First-principles data

compound	symmetry	method	enthalpy of formation [eV atom⁻¹]
Bi2RuO6	P-1, no. 2	DFT (r2SCAN)	-1.15
Na4MgTi4Te9	P3m1, no. 156	DFT (r2SCAN)	-0.97